DFT results

## gas-phase dissociative electron attachment e⁻ + Se(NMe2)2 → Se(NMe2) + NMe2⁻
CCSD(T)//ωB97X-D3(BJ) results
remark: not checked against measurements
thermochemical threshold E_th(0 K): 1.39 eV

## gas-phase ion-pair formation e⁻ + HfCl2(NMe2)2 → HfCl2(NMe2)⁺ + NMe2⁻ + e⁻
B2GP-PLYP-D3(BJ)//ωB97X-D3(BJ) results
remark: not checked against measurements
thermochemical threshold E_th(0 K): 10.55 eV

## gas-phase dissociative ionization e⁻ + RhCp(C2Me2)(CO) → RhCp(CO)⁺ + MeC≡CMe + 2 e⁻, C2Me2: 2-butyne
B2GP-PLYP-D3(BJ)//ωB97X-D3(BJ) results
remark: not checked against measurements
thermochemical threshold E_th(0 K): 8.96 eV

## gas-phase EI fragmentation pathway FeH(CO)3 + e⁻ → Fe(CO)3 + H⁺ + 2e⁻
PBE0-D3(BJ)//ωB97X-D3(BJ) results
remark: not checked against measurements
thermochemical threshold E_th(0 K): 16.15 eV

## formation of the AsCl2⁺/SH⁻ ion pair in electron collisions with free AsCl2(SH) molecules
B2GP-PLYP-D3(BJ)//ωB97X-D3(BJ) results
remark: not checked against measurements
thermochemical threshold E_th(0 K): 8.88 eV

## dissociative electron capture by gaseous SbOBr2 to give SbBr2⁻ and atomic oxygen
r2SCAN-D4//ωB97X-D3(BJ) results
remark: not checked against measurements; a ground state's spin is unsure
thermochemical threshold E_th(0 K): 1.12 eV

## gas-phase dissociative ionization e⁻ + TiCp(NH2) → Ti(NH2) + Cp⁺ + 2 e⁻
PBE0-D3(BJ)//ωB97X-D3(BJ) results
remark: not checked against measurements
thermochemical threshold E_th(0 K): 12.54 eV

## the gas-phase dissociative ionization e⁻ + NiCl2(thf) → NiCl(thf)⁺ + Cl + 2 e⁻, thf: tetrahydrofuran
PBE0-D3(BJ)//ωB97X-D3(BJ) results
remark: not checked against measurements
thermochemical threshold E_th(0 K): 10.71 eV

## gas-phase dissociative electron attachment e⁻ + ZrMeCl3 → ZrMeCl2 + Cl⁻
PBE0-D3(BJ)//ωB97X-D3(BJ) results
remark: not checked against measurements
thermochemical threshold E_th(0 K): 1.56 eV

## gas-phase ion-pair dissociation e⁻ + RuO3F → RuO3⁺ + F⁻ + e⁻
r2SCAN-D4//ωB97X-D3(BJ) results
remark: not checked against measurements; the double hybrid and the other functionals disagree
thermochemical threshold E_th(0 K): 10.79 eV

## the gas-phase dissociative ionization e⁻ + WOCl4 → WOCl3⁺ + Cl + 2 e⁻
B2GP-PLYP-D3(BJ)//ωB97X-D3(BJ) results
remark: not checked against measurements
thermochemical threshold E_th(0 K): 10.87 eV

## gas-phase ion-pair formation e⁻ + Si(NMe2)3(OiPr) → Si(NMe2)2(OiPr)⁺ + NMe2⁻ + e⁻
r2SCAN-D4//ωB97X-D3(BJ) results
remark: not checked against measurements
thermochemical threshold E_th(0 K): 8.77 eV